F at the Σ11 (113)[1-10] symmetric tilt grain boundary in fcc Al, 1.08 solute atoms per nm² / PBEsol (remark: the same calculation in r2SCAN missed its lab check) / solute segregation energy from its most stable site in bulk Al to the most favourable segregation site (negative for exothermic segregation): -0.43 eV